DFT results

At the ωB97M-V/SMD//B3LYP-D4 level, the third transition state in the aqueous oxidation of the Ge-Si bond of Ge(OH)2F-SiH3 (a cluster model of SiGe) by HO2⁻ (3 further explicit waters, etchant at 1 mol/L, multistep oxidation; at this point: Ge-O forms, Ge-Si breaks, O-O breaks and H transfer) shows a Ge-Si WBO (bond to leaving group) of 0.35, a central Ge atomic charge (IAO) of 1.10 e, a leaving-silicon IAO charge of 0.83 e and a Wiberg bond index of the forming Ge–O bond of 0.21. At the ωB97M-V/SMD//B3LYP-D4 level, the first transition state in the aqueous oxidation of the Ge-Si bond of GeH(OH)2-SiH3 (a cluster model of SiGe) by H2O2 with HCl (3 further explicit waters, etchant at 1 mol/L, its parts already together, multistep oxidation; at this point: Si-O forms and 2 H transfers) shows a Ge-Si WBO (bond to leaving group) of 0.68, a central Ge atomic charge (IAO) of 0.81 e and a leaving-silicon IAO charge of 0.67 e. At the ωB97M-V/SMD//B3LYP-D4 level, the first intermediate in the aqueous cleavage of the Ge-Si bond of Ge(OH)2-Si on an edge of a ten-atom cage cut from silicon and capped with H, as on a (100) face, with Si elsewhere (a cluster model of SiGe) by F⁻ (3 further explicit waters, etchant at 1 mol/L, associative path; at this point: adduct) shows a Ge-Si WBO (bond to leaving group) of 0.92, a central Ge atomic charge (IAO) of 0.93 e, a leaving-silicon IAO charge of 0.04 e and a Ge-F Wiberg bond order (new bond) of 0.27.